Calculated properties

ordered Hf0.5Zr0.5Ti4Mn (space group #2)
functional: DFT-PBEsol
polycrystalline P-wave velocity: 5.660 km/s
shear sound speed (polycrystalline): 3.009 km/s
θD from the mean sound velocity: 395.8 K

CdSc2S4 (space group #111)
functional: PET-OMat-S (machine-learned potential)
isotropic shear modulus μ (Hill approximation): 10.33 GPa
VRH Young's modulus: 27.48 GPa
C11: 38.44 GPa
C12: 26.30 GPa
C13: 21.09 GPa
C33: 32.08 GPa

ordered In0.25Ga0.5Al0.25As (space group #160)
functional: DFT (r2SCAN)
enthalpy of formation: -0.46 eV per atom

MoSnS4 (space group #82)
functional: PET-OMat-S (machine-learned potential)
enthalpy of formation: -0.34 eV per atom

VTa4NbC6 (space group #164)
functional: DFT-PBEsol
lowest zone-centre optic mode frequency (negative when imaginary): 79.64 cm^-1

YTiSe (space group P4/nmm)
functional: MACE-MPA-0 (machine-learned potential)
remark: without LO-TO splitting
highest-frequency Γ mode without LO–TO splitting: 212 cm^-1

Ti3InSi2 (space group P4/mmm)
functional: PET-OMAD-S (machine-learned potential)
C44: 75.84 GPa
Poisson's ratio (Voigt–Reuss–Hill average): 0.365
polycrystalline P-wave velocity: 5.618 km/s
shear sound speed (polycrystalline): 2.592 km/s
θD from the mean sound velocity: 348.8 K

HfMo3N4 (space group #221)
functional: r2SCAN+D3(BJ)
N(E) within ~0.2 eV of EF: 0.726 states/eV per atom

BaMnSb (space group #129)
functional: DFT-PBEsol
remark: not the ground state
enthalpy of formation: -0.37 eV per atom

Ti3Se2 (space group #139)
functional: LAK
remark: doubtful: it includes the strain energy of another functional's geometry
enthalpy of formation: -0.94 eV per atom

MgSc2Pd3 (space group #123)
functional: mBEEF
enthalpy of formation: -0.97 eV per atom

Heusler Co2MnGa, under uniaxial strain of +1.5% in the [111] direction
functional: MS-PBEl
volume per atom: 11.5 Å³ per atom